clean ruthenium (0001) surface, reaction [C5H6O2]H* + RuCp2 → [C5H6O2]Ru(C5H5)* + CpH (RuCp2 = bis(cyclopentadienyl)ruthenium) at a full inhibitor layer of acetylacetone (enol) (bound by Hacac → C5H7O2* + ½ H2; 2.5 per nm²), 1.57 nm² cell; rev-vdW-DF2//r2SCAN+rVV10 (remark: not checked against measurements); transition-state level, with the zero of energy at the separated reactants: 1.90 eV; activation energy from the adsorbed state: 2.61 eV; energy change of reaction from isolated reactants to adsorbed products: 0.98 eV; ΔE<sub>rxn</sub> (separated reactants → separated products): 2.34 eV
bare W(110), reaction Mo(NMe2)4 → Mo(NMe2)3* + NMe2* (Mo(NMe2)4 = tetrakis(dimethylamido)molybdenum) at a full inhibitor layer of (dimethylamino)trimethylsilane (bound by SiMe3(NMe2) → SiC5H14N* + ½ H2; 2.0 per nm²), less one molecule per cell,, 1.48 nm² cell; optB88-vdW//r2SCAN+rVV10 (remark: not checked against measurements); transition-state level, with the zero of energy at the separated reactants: -1.96 eV; activation energy from the adsorbed state: 0.74 eV; transition-state destabilization by the inhibitor (positive if raised), inhibited minus uninhibited surface at their respective best sites: 2.21 eV; energy change of reaction from isolated reactants to adsorbed products: -2.28 eV
amorphous SiO<sub>2</sub> surface bearing 4.1 OH groups per nm², reaction O-[C4H12NSi]* + HfCpCl3 → O-Hf(C5H5)Cl2* + [C4H12NSi]Cl (HfCpCl3 = trichloro(cyclopentadienyl)hafnium) at a full inhibitor layer of bis(dimethylamino)dimethylsilane (bound by SiMe2(NMe2)2 + H* → SiC4H12N* + C2H7N; 2.1 per nm²), less one molecule per cell,, 1.45 nm² cell; optB88-vdW//r2SCAN+rVV10 (remark: not checked against measurements; one patch of a glass that a learned potential made; the reference layer relaxed to a lower form; the slab has a lower form); transition-state level, with the zero of energy at the separated reactants: 0.82 eV; activation energy from the adsorbed state: 1.76 eV; energy change of reaction from isolated reactants to adsorbed products: -0.19 eV; ΔE<sub>rxn</sub> (separated reactants → separated products): 0.30 eV